| crystal | symmetry | functional | remark | result |
|---|---|---|---|---|
| CoTiSn | P63/mmc, no. 194 | PET-OMat-S (machine-learned potential) | - | heat of formation -0.3 eV per atom |
| MoFe2Al | Fm-3m, no. 225 | GGA-PBEsol | not the ground state | density of electronic states g(E) within roughly 0.2 eV on either side of the Fermi level 0.926 states/eV per atom; avg. Fermi velocity vF 1.853 10⁵ m/s; spin polarization near the Fermi level 80.73 %; maximum atom-resolved spin moment 0.444 μ_B |